r2SCAN meta-GGA run on tetragonal Ti₄NbCo₅ (P4/mmm), under 1.5 GPa finished: net spin moment = 0.55 μ_B/atom
r2SCAN+rVV10 run on cubic TiIrCoAl (F-43m), under 8 GPa finished: net spin moment = 0.25 μ_B/atom
HSE06 hybrid DFT run on orthorhombic CaPdCoP₂ (F222) finished: net spin moment = 0.36 μ_B/atom
DFT-LDA run on tetragonal YCr₂GeSi (I4mm) (remark: not the ground state) finished: net spin moment = 0.20 μ_B/atom
r2SCAN+rVV10 run on PtMnTe4 (P2/m) (remark: not the ground state) finished: net spin moment = 0.56 μ_B/atom
DFT-LDA run on tetragonal TaNb₅Fe₂ (I4/mmm) finished: net spin moment = 0.09 μ_B/atom
LAK run on MnS (I-4m2) finished: net spin moment = 0.00 μ_B/atom
TM run on monoclinic vanadium oxymonochloride (C2/m) finished: net spin moment = 0.67 μ_B/atom